First-principles data

formula & system & functional & remark & result \\
\hline
H-transfer step from adsorbed H$_{2}$O$_{2}$ to the Rh(111) surface, H$_{2}$O$_{2}$* → OOH* + H* & - & optB88-vdW//rev-vdW-DF2 & not checked against measurements; a bond is so stretched that an adsorbate may be little more than its pieces & ΔE$_{rxn}$ (species adsorbed separately) -0.24 eV \\
clean (110) surface of tungsten & reaction [C2H5S]* + Mo(CO)6 → [C2H5S]Mo(CO)5* + CO at a full inhibitor layer of ethanethiol (bound by EtSH → C2H5S* + ½ H2; 6.1 per nm²), less one molecule per cell,, cell footprint 1.48 nm² & optB88-vdW//r²SCAN+rVV10 & not checked against measurements; other bonds change too & reaction energy from the separated reactants to the adsorbed products -0.03 eV; ΔE$_{r}$ for non-interacting reactants going to non-interacting products 0.00 eV \\
clean (111) surface of platinum & reaction HfI4 → HfI3* + I*, cell footprint 1.07 nm² & RPBE//r²SCAN+rVV10 & not checked against measurements; its electronic state is in doubt & annealed-surface reaction energy, separated reactants to adsorbed products -1.57 eV \\
non-crystalline HfO$_{2}$ with 6.7 surface OH groups per square nanometer & reaction Ru(tmm)(CO)3 → Ru(tmm)(CO)2* + CO (Ru(tmm)(CO)3 = tricarbonyl(trimethylenemethane)ruthenium) at a full inhibitor layer of 3-hexyne (bound by hexyne + H* → C6H11*; 2.5 per nm²), cell footprint 1.19 nm² & rev-vdW-DF2//r²SCAN+rVV10 & not checked against measurements; one patch of a glass that a learned potential made; the separated products may be too high & ΔE$_{r}$ for non-interacting reactants going to non-interacting products 2.28 eV \\
the reaction Al(CH2CHCH2)I2* → AlI2* + CH2CHCH2* on Al/Ir-terminated IrAl(110) & - & RPBE//rev-vdW-DF2 & this method puts whole depositions too far uphill & ΔE$_{rxn}$ (species adsorbed separately) -0.28 eV \\
*Mo(CO) → *Mo + *CO on Mo(111) & - & r²SCAN+rVV10//rev-vdW-DF2 & this method puts whole depositions too far uphill & ΔE$_{rxn}$ (species adsorbed separately) -0.15 eV \\
reaction O2* → 2 O* on Ru(0001) precovered with 2.9 tmm per nm² & 1.02 nm² cell, tmm: trimethylenemethane & optB88-vdW//rev-vdW-DF2 & not checked against measurements; an adsorbed state may be short-lived & ΔE$_{rxn}$ (species adsorbed separately) -3.52 eV \\
CH$_{3}$C* → CH$_{3}$* + C* on the Si-terminated C49-TiSi$_{2}$(021) surface (a < c < b) & - & RPBE//rev-vdW-DF2 & not checked against measurements & ΔE$_{rxn}$ (species adsorbed separately) -0.23 eV \\
clean (111) surface of copper & reaction HfCpCl3 → Hf(C5H5)Cl2* + Cl* (HfCpCl3 = trichloro(cyclopentadienyl)hafnium), cell footprint 0.88 nm² & RPBE//r²SCAN+rVV10 & not checked against measurements & reaction energy from the separated reactants to the adsorbed products 1.08 eV \\
surface reaction SiH$_{2}$Cl$_{2}$* → SiH$_{2}$Cl* + Cl* on the Ni-terminated δ-Ni$_{2}$Si(100) surface (axes b < a < c) & - & r²SCAN+rVV10//rev-vdW-DF2 & not checked against measurements & ΔE$_{rxn}$ (species adsorbed separately) -0.66 eV \\
the reaction CHCHCHC* → CCHCHC* + H* on Al/Ni-terminated NiAl(110) & - & r²SCAN+rVV10//rev-vdW-DF2 & not checked against measurements & ΔE$_{rxn}$ (species adsorbed separately) 0.20 eV \\
step in which adsorbed CoCl$_{2}$ and adsorbed H react to give adsorbed CoCl and adsorbed HCl on Co/Si-terminated CoSi$_{2}$(110) & - & RPBE//rev-vdW-DF2 & this method puts whole depositions too far uphill & ΔE$_{rxn}$ (species adsorbed separately) 0.16 eV \\